Simulation summary

Sc7Sn3C2 (Cmmm, orthorhombic)
functional: DFT-r2SCAN
elastic anisotropy index Aᵁ: 1.3

Y2Pd4GeSi3 (P-4m2)
functional: DFT-r2SCAN
elastic anisotropy index Aᵁ: 0.31

YNi4Cu (Cmmm, orthorhombic)
functional: DFT-r2SCAN
elastic anisotropy index Aᵁ: 0.13

Ag4FeF8 (C2/m, monoclinic)
functional: r2SCAN+U
elastic anisotropy index Aᵁ: 4.1

CaIn(PO4)2 (C2/m, monoclinic)
functional: DFT-r2SCAN
elastic anisotropy index Aᵁ: 0.74

RhPd2Pt (P4/mmm, tetragonal)
functional: DFT-r2SCAN
elastic anisotropy index Aᵁ: 0.44

BaIn8 (I4/mmm)
functional: DFT-r2SCAN
elastic anisotropy index Aᵁ: 1.6

Ir2FeAl (Fm-3m, cubic)
functional: DFT-r2SCAN
elastic anisotropy index Aᵁ: 0.98

Ba8Pd2Pt (C2/m, monoclinic)
functional: DFT-r2SCAN
elastic anisotropy index Aᵁ: 4.1

ScRh2Sn (Fm-3m, cubic)
functional: DFT-r2SCAN
elastic anisotropy index Aᵁ: 1.1

marcasite CoS2
functional: DFT-r2SCAN
elastic anisotropy index Aᵁ: 1.3

CrMn2FeN (P4/mmm, tetragonal)
functional: DFT-r2SCAN
elastic anisotropy index Aᵁ: 2.1